Calculated properties

Within r2SCAN, Mg substituting for Cu at the (211) twin boundary in θ-CuAl2 (substitutional at a Cu site 0.7 Å from the GB plane, one solute per 0.74 nm²) (remark: not checked against measurements; a lower, rearranged form isn't counted) is found to have a segregation energy from a substitutional site in bulk CuAl2 (negative if bound) of -0.71 eV.